Zn2SiTe4 [I-42m] / mBEEF / E_f -0.32 eV atom⁻¹
perovskite MgGeO3 / LAK (remark: doubtful: it includes the strain energy of another functional's geometry) / E_f -2.29 eV atom⁻¹ [experiment: MgGeO3 (phase not stated): formation enthalpy -1208.3 kJ/mol (298 K)]
Mg4Pd3Zn [R-3m] / PET-OMat-S (machine-learned potential) / E_f -0.58 eV atom⁻¹
ZrTa2Fe3 [P4/mmm], ferromagnetic order / SCAN (remark: doubtful: it includes the strain energy of another functional's geometry) / E_f -0.17 eV atom⁻¹